First-principles data

melt-quenched amorphous B–C (55 at.% B and 45 at.% C, 1.719 g/cc) | r2SCAN+rVV10 (remark: a learned potential made the glass) | κ$_{min}$ (Cahill-Pohl, 300 K): 1.6 W/m-K | high-temperature limit of the Cahill-Pohl minimum thermal conductivity: 2.6 W/m-K | P-wave velocity V$_{P}$: 10.7 km/s | transverse sound velocity v$_{t}$: 6.06 km/s
melt-quenched amorphous aluminum tantalum hafnium oxide (Ta/(Al+Ta+Hf) = 0.21, Hf/(Al+Ta+Hf) = 0.13) | r2SCAN+rVV10 (remark: a learned potential made the glass) | κ$_{min}$ (Cahill-Pohl, 300 K): 1.2 W/m-K | high-temperature limit of the Cahill-Pohl minimum thermal conductivity: 1.4 W/m-K | P-wave velocity V$_{P}$: 6.02 km/s | transverse sound velocity v$_{t}$: 3.23 km/s
melt-quenched amorphous SbTeSe (atomic ratio Sb:Te:Se = 60:10:30) | r2SCAN+rVV10 (remark: a learned potential made the glass; its conductivities tend to be high) | κ$_{min}$ (Cahill-Pohl, 300 K): 0.29 W/m-K | high-temperature limit of the Cahill-Pohl minimum thermal conductivity: 0.29 W/m-K | P-wave velocity V$_{P}$: 2.47 km/s | transverse sound velocity v$_{t}$: 1.36 km/s
melt-quenched amorphous Si$_{0.568}$N$_{0.432}$:H (26 at.% H, 2.024 g/cc) | r2SCAN+rVV10 (remark: a learned potential made the glass) | κ$_{min}$ (Cahill-Pohl, 300 K): 1.2 W/m-K | high-temperature limit of the Cahill-Pohl minimum thermal conductivity: 1.5 W/m-K | P-wave velocity V$_{P}$: 6.95 km/s | transverse sound velocity v$_{t}$: 4.13 km/s
melt-quenched amorphous Ag–Ge–Te (19 at.% Ag, 43 at.% Ge and 38 at.% Te) | r2SCAN+rVV10 (remark: a learned potential made the glass; its conductivities tend to be high) | κ$_{min}$ (Cahill-Pohl, 300 K): 0.37 W/m-K | high-temperature limit of the Cahill-Pohl minimum thermal conductivity: 0.38 W/m-K | P-wave velocity V$_{P}$: 2.96 km/s | transverse sound velocity v$_{t}$: 1.57 km/s
melt-quenched amorphous hafnium barium scandium oxide (Ba/(Hf+Ba+Sc) = 0.35, Sc/(Hf+Ba+Sc) = 0.05) | r2SCAN+rVV10 (remark: a learned potential made the glass) | κ$_{min}$ (Cahill-Pohl, 300 K): 0.66 W/m-K | high-temperature limit of the Cahill-Pohl minimum thermal conductivity: 0.70 W/m-K | P-wave velocity V$_{P}$: 3.88 km/s | transverse sound velocity v$_{t}$: 1.98 km/s
melt-quenched amorphous bismuth aluminum zinc oxide (Al/(Bi+Al+Zn) = 0.24, Zn/(Bi+Al+Zn) = 0.13) | r2SCAN+rVV10 (remark: a learned potential made the glass) | κ$_{min}$ (Cahill-Pohl, 300 K): 0.58 W/m-K | high-temperature limit of the Cahill-Pohl minimum thermal conductivity: 0.60 W/m-K | P-wave velocity V$_{P}$: 3.23 km/s | transverse sound velocity v$_{t}$: 1.79 km/s
melt-quenched amorphous Ge–Si–Sb–Se (12 at.% Ge, 28 at.% Si, 14 at.% Sb and 46 at.% Se) | r2SCAN+rVV10 (remark: a learned potential made the glass; its conductivities tend to be high) | κ$_{min}$ (Cahill-Pohl, 300 K): 0.36 W/m-K | high-temperature limit of the Cahill-Pohl minimum thermal conductivity: 0.37 W/m-K | P-wave velocity V$_{P}$: 2.86 km/s | transverse sound velocity v$_{t}$: 1.64 km/s
melt-quenched amorphous As–Se–S (33 at.% As, 53 at.% Se and 14 at.% S) | r2SCAN+rVV10 (remark: a learned potential made the glass; its conductivities tend to be high) | κ$_{min}$ (Cahill-Pohl, 300 K): 0.26 W/m-K | high-temperature limit of the Cahill-Pohl minimum thermal conductivity: 0.26 W/m-K | P-wave velocity V$_{P}$: 2.15 km/s | transverse sound velocity v$_{t}$: 1.11 km/s
amorphous Ti57Ta23Pb12Si8 oxide | r2SCAN+rVV10 (remark: a learned potential made the glass) | κ$_{min}$ (Cahill-Pohl, 300 K): 0.93 W/m-K | high-temperature limit of the Cahill-Pohl minimum thermal conductivity: 1.0 W/m-K | P-wave velocity V$_{P}$: 4.87 km/s | transverse sound velocity v$_{t}$: 2.61 km/s
melt-quenched amorphous aluminum lanthanum tantalum oxide (La/(Al+La+Ta) = 0.34, Ta/(Al+La+Ta) = 0.06) | r2SCAN+rVV10 (remark: a learned potential made the glass) | κ$_{min}$ (Cahill-Pohl, 300 K): 0.96 W/m-K | high-temperature limit of the Cahill-Pohl minimum thermal conductivity: 1.1 W/m-K | P-wave velocity V$_{P}$: 5.40 km/s | transverse sound velocity v$_{t}$: 2.83 km/s
melt-quenched amorphous LaON (42.4 at.% La, 45.5 at.% O and 12.1 at.% N) | r2SCAN+rVV10 (remark: a learned potential made the glass) | κ$_{min}$ (Cahill-Pohl, 300 K): 0.61 W/m-K | high-temperature limit of the Cahill-Pohl minimum thermal conductivity: 0.64 W/m-K | P-wave velocity V$_{P}$: 4.07 km/s | transverse sound velocity v$_{t}$: 2.04 km/s
melt-quenched amorphous indium magnesium oxide (Mg/(In+Mg) = 0.1) | r2SCAN+rVV10 (remark: a learned potential made the glass) | κ$_{min}$ (Cahill-Pohl, 300 K): 0.90 W/m-K | high-temperature limit of the Cahill-Pohl minimum thermal conductivity: 1.0 W/m-K | P-wave velocity V$_{P}$: 5.05 km/s | transverse sound velocity v$_{t}$: 2.51 km/s
melt-quenched amorphous GeTeSe (atomic ratio Ge:Te:Se = 50:30:20) | r2SCAN+rVV10 (remark: a learned potential made the glass; its conductivities tend to be high) | κ$_{min}$ (Cahill-Pohl, 300 K): 0.34 W/m-K | high-temperature limit of the Cahill-Pohl minimum thermal conductivity: 0.34 W/m-K | P-wave velocity V$_{P}$: 2.74 km/s | transverse sound velocity v$_{t}$: 1.51 km/s
melt-quenched amorphous titanium tantalum silicon barium oxide (Ta/(Ti+Ta+Si+Ba) = 0.4, Si/(Ti+Ta+Si+Ba) = 0.11, Ba/(Ti+Ta+Si+Ba) = 0.07) | r2SCAN+rVV10 (remark: a learned potential made the glass) | κ$_{min}$ (Cahill-Pohl, 300 K): 0.90 W/m-K | high-temperature limit of the Cahill-Pohl minimum thermal conductivity: 1.0 W/m-K | P-wave velocity V$_{P}$: 4.73 km/s | transverse sound velocity v$_{t}$: 2.64 km/s
melt-quenched amorphous SiZrAlON (29.4 at.% Si, 8.6 at.% Zr, 2.9 at.% Al, 16.5 at.% O and 42.6 at.% N) | r2SCAN+rVV10 (remark: a learned potential made the glass) | κ$_{min}$ (Cahill-Pohl, 300 K): 1.4 W/m-K | high-temperature limit of the Cahill-Pohl minimum thermal conductivity: 1.8 W/m-K | P-wave velocity V$_{P}$: 7.88 km/s | transverse sound velocity v$_{t}$: 4.43 km/s
amorphous Sn7Te62S31 | r2SCAN+rVV10 (remark: a learned potential made the glass; its conductivities tend to be high) | κ$_{min}$ (Cahill-Pohl, 300 K): 0.25 W/m-K | high-temperature limit of the Cahill-Pohl minimum thermal conductivity: 0.25 W/m-K | P-wave velocity V$_{P}$: 2.24 km/s | transverse sound velocity v$_{t}$: 1.22 km/s
melt-quenched amorphous zinc tin indium gallium oxide (Sn/(Zn+Sn+In+Ga) = 0.3, In/(Zn+Sn+In+Ga) = 0.29, Ga/(Zn+Sn+In+Ga) = 0.1) | r2SCAN+rVV10 (remark: a learned potential made the glass) | κ$_{min}$ (Cahill-Pohl, 300 K): 0.94 W/m-K | high-temperature limit of the Cahill-Pohl minimum thermal conductivity: 1.1 W/m-K | P-wave velocity V$_{P}$: 5.19 km/s | transverse sound velocity v$_{t}$: 2.55 km/s
melt-quenched amorphous tantalum zirconium aluminum silicon oxide (Zr/(Ta+Zr+Al+Si) = 0.18, Al/(Ta+Zr+Al+Si) = 0.06, Si/(Ta+Zr+Al+Si) = 0.05) | r2SCAN+rVV10 (remark: a learned potential made the glass) | κ$_{min}$ (Cahill-Pohl, 300 K): 0.82 W/m-K | high-temperature limit of the Cahill-Pohl minimum thermal conductivity: 0.90 W/m-K | P-wave velocity V$_{P}$: 4.39 km/s | transverse sound velocity v$_{t}$: 2.41 km/s
amorphous Al80Hf20 oxynitride with 50% N | r2SCAN+rVV10 (remark: a learned potential made the glass) | κ$_{min}$ (Cahill-Pohl, 300 K): 1.3 W/m-K | high-temperature limit of the Cahill-Pohl minimum thermal conductivity: 1.6 W/m-K | P-wave velocity V$_{P}$: 6.98 km/s | transverse sound velocity v$_{t}$: 3.85 km/s
amorphous Si57Y27Zr16 oxide | r2SCAN+rVV10 (remark: a learned potential made the glass) | κ$_{min}$ (Cahill-Pohl, 300 K): 1.0 W/m-K | high-temperature limit of the Cahill-Pohl minimum thermal conductivity: 1.1 W/m-K | P-wave velocity V$_{P}$: 5.47 km/s | transverse sound velocity v$_{t}$: 3.06 km/s
amorphous Si89Al11 oxynitride with 65% N | r2SCAN+rVV10 (remark: a learned potential made the glass) | κ$_{min}$ (Cahill-Pohl, 300 K): 1.5 W/m-K | high-temperature limit of the Cahill-Pohl minimum thermal conductivity: 2.2 W/m-K | P-wave velocity V$_{P}$: 9.05 km/s | transverse sound velocity v$_{t}$: 5.25 km/s
amorphous Hf55Si36Ta9 oxide | r2SCAN+rVV10 (remark: a learned potential made the glass) | κ$_{min}$ (Cahill-Pohl, 300 K): 0.82 W/m-K | high-temperature limit of the Cahill-Pohl minimum thermal conductivity: 0.88 W/m-K | P-wave velocity V$_{P}$: 4.26 km/s | transverse sound velocity v$_{t}$: 2.37 km/s
melt-quenched amorphous Sb–Se–S (19 at.% Sb, 47 at.% Se and 34 at.% S) | r2SCAN+rVV10 (remark: a learned potential made the glass; its conductivities tend to be high) | κ$_{min}$ (Cahill-Pohl, 300 K): 0.27 W/m-K | high-temperature limit of the Cahill-Pohl minimum thermal conductivity: 0.28 W/m-K | P-wave velocity V$_{P}$: 2.26 km/s | transverse sound velocity v$_{t}$: 1.21 km/s